First-principles data

We ran HSE06 on ZnNiV2Ti2 in #119 (remark: doubtful: the cell and its end members may not have kept one structure) and found that its energy relative to the composition-weighted average of Ti4NiZn and V4NiZn in their P4/mmm forms is 110.8 meV atom⁻¹.
We ran PBEsol on TiV3NiZn in I4/mmm (remark: doubtful: the cell and its end members may not have kept one structure) and found that its energy relative to the composition-weighted average of Ti4NiZn and V4NiZn in their P4/mmm forms is 49.02 meV atom⁻¹.